First-principles data

bare Ru(0001), reaction [C3H3N2]* + HfCl4 → Cl* + [C3H3N2]HfCl3* at a full inhibitor layer of imidazole (bound by imidazole → C3H3N2* + ½ H2; 4.4 per nm²), 1.57 nm² cell by optB88-vdW//r2SCAN+rVV10 (remark: not checked against measurements; from a constrained structure, not a true saddle; the top may be a constrained point on the way into the layer) → TS energy relative to separated reactants -0.65 eV
amorphous HfO2 with 6.7 OH per nm², HfCl4 adsorbed on a full inhibitor layer of 1,2-ethanedithiol (bound by ethanedithiol + OH* → C2H5S2* + H2O; 3.3 per nm²), less one molecule per cell,, 1.19 nm² cell, gas at 10 Pa by transition-state theory on rev-vdW-DF2//r2SCAN+rVV10 (remark: not checked against measurements; one patch of a glass that a learned potential made; with estimated vibrations) → log10 of the equilibrium fractional coverage by the intact molecule at 250 °C, ignoring reactions -3.1
bare (100) face of TiN, tris(cyclopentadienyl)lanthanum adsorbed on a full inhibitor layer of aniline (bound by aniline → C6H6N* + ½ H2; 4.5 per nm²), less one molecule per cell,, 1.78 nm² cell by transition-state theory on r2SCAN+rVV10 (remark: not checked against measurements; with estimated vibrations) → molecular desorption activation energy from the local Arrhenius slope at 250 °C 0.85 eV, log10 A (s⁻¹), molecular desorption, 250 °C 17.6, common logarithm of k_des in s⁻¹ for the molecularly adsorbed species leaving intact at 150 °C 7.4, common logarithm of k_des in s⁻¹ for the molecularly adsorbed species leaving intact at 250 °C 9.4, common logarithm of k_des in s⁻¹ for the molecularly adsorbed species leaving intact at 350 °C 10.7
bare Cu(110), HfCl4 adsorbed on a full inhibitor layer of (dimethylamino)trimethylsilane (bound by SiMe3(NMe2) → SiC5H14N* + ½ H2; 1.9 per nm²), less one molecule per cell,, 1.08 nm² cell by r2SCAN+rVV10 (remark: not checked against measurements; the inhibitors move aside, over an unknown barrier) → adsorption energy of the intact molecule, negative when bound -2.66 eV
F-terminated amorphous SiO2 (4.1 F nm⁻²), tetrakis(ethylmethylamido)hafnium adsorbed, 1.45 nm² cell by ωB97M-V//r2SCAN+rVV10 (remark: not checked against measurements; one patch of a glass that a learned potential made; the slab has a lower form) → adsorption energy of the intact molecule, negative when bound -1.41 eV
clean (110) surface of tungsten, reaction SiH2(NEt2)2 → SiH(NEt2)2* + H* (SiH2(NEt2)2 = bis(diethylamino)silane) at a full inhibitor layer of aniline (bound by aniline → C6H6N* + ½ H2; 2.7 per nm²), 1.48 nm² cell by r2SCAN+rVV10 (remark: not checked against measurements) → reaction energy with the products still adsorbed, referenced to the separated reactants -0.78 eV
a-Si3N4 with 4.3 NH2/nm² and 4.3 NH/nm², reaction N-H* + Co(iPr-amd)2 → N-Co(iPr-amd)* + HiPr-amd (Co(iPr-amd)2 = bis(N,N'-diisopropylacetamidinato)cobalt), 2.33 nm² cell by HSE06-D3(BJ)//r2SCAN+rVV10 (remark: not checked against measurements; its edge-sharing tetrahedra may be unusually reactive; one patch of a glass that a learned potential made; the slab has a lower form) → reaction energy with the products still adsorbed, referenced to the separated reactants -1.29 eV, reaction energy from the separated reactants to the separated products -0.29 eV, E(separated products) − E(separated reactants), with the surface annealed -0.43 eV, energy cost of desorbing the volatile by-product 0.99 eV
clean (110) surface of molybdenum, reaction MoO2Cl2 → MoO2Cl* + Cl* at a full inhibitor layer of 1,3-diisopropylimidazol-2-ylidene (bound by IiPr → C9H15N2* + ½ H2; 2.0 per nm²), less one molecule per cell,, 1.54 nm² cell by optB88-vdW//r2SCAN+rVV10 (remark: not checked against measurements) → reaction energy with the products still adsorbed, referenced to the separated reactants -4.88 eV